CuAu-type In0.5Ga0.5As, Sn–vacancy complex (Sn_In–v_As), q = 0, mostly random alloy modeled by alternating In/Ga (001) layers by r²SCAN (remark: such values missed their lab check; one k-point can split like atoms by about 0.3 eV) => initial-state As 3d BE shift vs. pristine bulk (one atom, 3.2 Å from defect center) 0.17 eV, initial-state As 3d BE shift vs. pristine bulk (one atom, 3.4 Å from defect center) 0.05 eV, initial-state As 3d BE shift vs. pristine bulk (one atom, 3.5 Å from defect center) -0.02 eV, arsenic 3d initial-state core-level shift (CLS) in binding energy with respect to the pristine crystal, for the one atom with the lower value among 2 inequivalent types 4.0 Å from the center of the defect -0.05 eV, initial-state As 3d core-level binding energy shift relative to the pristine crystal for an atom 4.0 Å from the defect center (higher value of 2 inequivalent site types at that distance) 0.07 eV, initial-state As 3d BE shift vs. pristine bulk (one atom, 4.2 Å from defect center) 0.23 eV
ZB gallium monoarsenide, Si–Si complex (Si_As–Si_Ga), defect charge of 0 by r²SCAN (remark: such values missed their lab check; one k-point can split like atoms by about 0.3 eV) => initial-state contribution to the As 3d XPS binding-energy shift from the pristine crystal, averaged over 3 atoms 3.0 Å from the defect centre 0.32 eV, initial-state contribution to the As 3d XPS binding-energy shift from the pristine crystal, averaged over 2 atoms 4.2 Å from the defect centre -0.06 eV